First-principles data

* Sc<sub>5</sub>As<sub>4</sub>S (I4/m): r²SCAN Sc 3d contribution to N(E<sub>F</sub>) in states per eV per Sc atom 0.34, As 4s contribution to N(E<sub>F</sub>) in states per eV per As atom 0.001, As 4p contribution to N(E<sub>F</sub>) in states per eV per As atom 0.057, S 3p contribution to N(E<sub>F</sub>) in states per eV per S atom 0.033
* Sr<sub>6</sub>UO<sub>8</sub> (Fm-3m): r²SCAN+U magnetic moment at the U site 1.63 μB
* Na<sub>2</sub>AgPuI<sub>6</sub> (R3): r²SCAN+U unsigned on-site spin magnetic moment (Pu, w/ SOC) 4.76 μB, total spin magnetic moment with spin-orbit coupling 4.86 μB per formula unit
* C10H18N4O6 (P-1): r²SCAN+rVV10 m<sub>e</sub>* (2° from a*) 4.8 m0, electron effective mass along a direction 15° from [01−1] 16 m0, electron effective mass along a direction 3° from [011] 24 m0